| Formula | Space group | Functional | Unscreened plasma frequency [eV] | Fermi velocity v_F (rms) [×10⁵ m/s] | ρ·λ [×10⁻¹⁶ Ω m²] |
|---|---|---|---|---|---|
| Ca2RhAg | Fm-3m | DFT (r2SCAN) | 3.55 | 6.13 | 25.1 |